harmonic transition-state theory on r2SCAN+rVV10//rev-vdW-DF2 predicts that the dissociation of adsorbed Zn(C2H5)Cl into adsorbed Zn(C2H5) and Cl on Ni(111) (remark: the same calculation in rev-vdW-DF2 missed its lab check on barriers; no saddle, as the path falls straight to the products; a reactant or product has no intact minimum) has a log10 of the backward rate constant in s⁻¹ (300 °C, per site at unit coverages) of 10.1.